Si, substitutional Pd atom, charge -1, spin 1/2, about C1 symmetry, nucleus: Si with 4 Si at 2.35 to 2.36 Å, 5.97 Å from the atom with the most spin by HSE06 (remark: not the lowest state that a search found; the ground state is unsure) => atomic spin population (Voronoi partitioning) 0.034 electrons, atomic s spin population ρ<sub>s</sub> (PAW sphere) 0.004 electrons, atomic p spin population ρ<sub>p</sub> (PAW sphere) 0.013 electrons, integrated d spin density inside the atomic PAW sphere 0.001 electrons